First-principles data

Task: estimate the r2SCAN+rVV10 shifted to the HSE06 gap result for Rb2HgTcCl6 [C2/m, #12].
Answer: calculated offset of the absorption onset above the band gap 0.13 eV, direct absorption edge (α = 10 μm⁻¹) 2.62 eV, α at 589 nm (direct transitions only) 0.00 per μm and ideal solar cell efficiency for a 0.5 μm thick absorber with direct absorption only 10.3 %

Q: What does DFT (r2SCAN) give for MgRhPtSn [I-4m2, #119]?
A: The Re(ε) at 633 nm is -0.50 and the imaginary dielectric function ε_2(633 nm) is 12.

Task: estimate the DFT (r2SCAN) result for YMgPt4Ga2 [R-3m, #166].
Answer: reflectivity (450 nm) 51 %, reflectivity (550 nm) 64 %, reflectivity (633 nm) 67 % and reflectivity (650 nm) 68 %

Task: estimate the DFT (r2SCAN) result for KSb2(PO4)(SO4)2 [P-1].
Answer: energy above hull (E_hull) 0.0 meV per atom, E_coh 4.50 eV atom⁻¹, density ρ 3.68 g/cm3 and formation energy E_f calculated with spin–orbit coupling (SOC) -1.751 eV atom⁻¹

Task: estimate the DFT (r2SCAN) result for Y2NiIr [Amm2, #38].
Answer: reflectivity (450 nm) 57 %, reflectivity (550 nm) 58 %, reflectivity (633 nm) 59 % and reflectivity (650 nm) 59 %

Q: What does r2SCAN+U give for ThV2O6 [C2/m]?
A: The E_f is -3.0 eV atom⁻¹.

Q: What does DFT (r2SCAN) give for LaTaIr [P4/nmm, #129]?
A: The calculated electronic band gap is 0.0 eV.

Task: estimate the r2SCAN+rVV10 shifted to the HSE06 gap result for C4H5BK2O7 [P2_12_12_1, #19].
Answer: n (E ∥ a, λ = 589 nm) 1.55, b-axis refractive index at 589 nm 1.70 and refractive index for 589 nm light polarised parallel to the c-axis 1.57

Task: estimate the r2SCAN+rVV10 result for AmICl [Pnma, #62].
Answer: 6d orbital population per Am atom (occupied states) 1.3, 5f orbital population per Am atom (occupied states) 7.0, VBM-referenced center of mass of the occupied Am 5f partial DOS -0.19 eV, 5p orbital population per I atom (occupied states) 5.2, VBM-referenced center of mass of the occupied I 5p partial DOS -3.99 eV and 3p orbital population per Cl atom (occupied states) 5.3

Task: estimate the DFT (r2SCAN) result for YZrP2 [R-3m].
Answer: E_f -1.7 eV atom⁻¹

Task: estimate the DFT (r2SCAN) result for Co4AlS8 [F-43m, #216].
Answer: reflectivity (450 nm) 42 %, reflectivity (550 nm) 43 %, reflectivity (633 nm) 44 % and reflectivity (650 nm) 43 %

Q: What does r2SCAN+rVV10 give for AgPbOBr [P4/nmm, #129]?
A: The energy separation between the two highest valence bands is 0.74 eV.

Task: estimate the r2SCAN+U+rVV10 result for CH10Cl3MnNO2 [P21/c].
Answer: bulk modulus K 20 GPa

Task: estimate the DFT (r2SCAN) result for La3Hg2 [I4/mmm].
Answer: electron count per formula unit in the interstitial region 0.02

Q: What does DFT (r2SCAN) give for Au2In3Ga [P-4m2, #115]?
A: The Re(ε) at 633 nm is -10 and the imaginary dielectric function ε_2(633 nm) is 33.

Q: What does r2SCAN+rVV10 give for RbSrHgBi [F-43m]?
A: The average Rb Bader charge is 0.67 e, the average Sr Bader charge is 1.39 e, the average Hg Bader charge is -0.50 e and the average Bi Bader charge is -1.56 e.

Task: estimate the DFT (r2SCAN) result for NaBiP4O12 [P21/c].
Answer: energy separation between the two highest valence bands 0.00 eV

Task: estimate the DFT (r2SCAN) result for LaCu2Al4Si [Pmm2].
Answer: cell volume per atom 18 Å³ per atom

Q: What does DFT (r2SCAN) give for TlGaSiO4 [P63]?
A: The average Tl Bader charge is 0.81 e, the average Ga Bader charge is 2.02 e, the average Si Bader charge is 3.33 e and the average O Bader charge is -1.54 e.

Task: estimate the DFT (r2SCAN) result for Ca2PtCu [Amm2, #38].
Answer: reflectivity (450 nm) 49 %, reflectivity (550 nm) 50 %, reflectivity (633 nm) 49 % and reflectivity (650 nm) 49 %

Task: estimate the DFT (r2SCAN) result for Hf5TiZn4 [P4/mmm, #123].
Answer: net magnetization 0.0 Bohr magnetons per atom

Q: What does r2SCAN+rVV10 shifted to the HSE06 gap give for C4H2N5NaO [P2_1/c, #14]?
A: The refractive index n for 589 nm light polarised nearly normal to the b–c plane is 1.49, the b-axis refractive index at 589 nm is 1.80 and the refractive index (589 nm, 10° from c) is 1.86.

Q: What does DFT (r2SCAN) give for CoRh4Zn2Ge [P4/mmm, #123]?
A: The V_zz(Ge) is 0.35 ×10²¹ V/m², the (V_xx − V_yy)/V_zz at the Ge site is 0.00, the magnitude of C_Q(Ge) is 1.65 MHz and the highest-frequency Ge NQR line is 0.275 MHz.

Q: What does DFT (r2SCAN) give for V2Ni13 [P-1]?
A: The cell volume per atom is 11 Å³ per atom.